DFT results

Within r2SCAN, GaSi2 (space group Pmna) is found to have a formation energy of 0.04 eV/atom.
Within r2SCAN+U, FeNi6O7 (space group R-3) is found to have a largest atomic moment of 3.41 μB, a magnetisation of 0.00 T and a lead of parallel spins over the best other order of -100 meV per magnetic atom.
NaNiO2 (space group Pna21) was studied in r2SCAN+U, where its formation energy equals -1.20 eV/atom.
GaO4Sc3 (space group P-3) was studied in r2SCAN, where its theoretical band gap equals 0.00 eV.